When K2ZnSnO3 (space group P213) is calculated with r2SCAN meta-GGA, the magnetic moment is 0.00 μB per atom.

We ran r2SCAN meta-GGA on Sr2AuReO6 (space group P21/c) and found that its magnetic moment is 0.00 μB per atom.

We ran RPBE on the (001) surface of La22YThOTe46 (space group P1) (remark: on the OTe11 side of (001), N next to La, H to O) and found that its energy of NH3's fragments side by side in RPBE is 0.42 eV.

When HfTe3O8 (space group Ia-3) is calculated with r2SCAN meta-GGA, the density is 6.25 g/cm³ and the cohesive energy is 4.76 eV/atom.

When a neutral O vacancy in Mg2Ni2Ta2O9 (space group P-3c1) (O-rich) is calculated with r²SCAN+U, the formation energy is 6.39 eV.

When Sr5Bi2Te2 (space group R-3m) is calculated with r²SCAN+rVV10, the volume is 39.6 Å³ per atom.

When ScTiGe (space group P4/nmm) is calculated with DFT (PBEsol), the volume is 18.0 Å³ per atom.

We ran DD-RSH-CAM with spin-orbit coupling on Ag3InF6 (space group P21/c) and found that its calculated band gap is 5.35 eV.

We ran r2SCAN meta-GGA on HfCoAuZn (1 1 2) (space group I-4m2) and found that its work function is 4.30 eV.

When Ca3MgSe4 (space group Pm-3m) (compare: mixture) is calculated with RPBE, the volume in RPBE is 26.21 Å³ per atom and the formation energy in RPBE is -1.715 eV per atom.

We ran r2SCAN meta-GGA on La3NiBi (1 0 3) (space group Pnma) (no spin) and found that its surface energy is 0.81 J/m².

When SnNbO3F (space group P21/c) is calculated with r²SCAN+rVV10, the volume is 13.9 Å³ per atom.

We ran r2SCAN meta-GGA on CoFe4Se4 (space group I4/m) and found that its shear modulus is 28 GPa and its Young's modulus is 73 GPa.

When Zr8B6N4Te (space group P-6m2) is calculated with r2SCAN meta-GGA, the volume is 12.2 Å³ per atom.

When Ce3SbN (space group P63/mmc) is calculated with r2SCAN meta-GGA, the density is 7.68 g/cm³, the cohesive energy is 5.06 eV/atom and the states at Fermi level is 1.19 per eV per atom.

We ran r2SCAN meta-GGA on KAgMgSiO4 (space group Pc) and found that its formation energy is -2.27 eV per atom.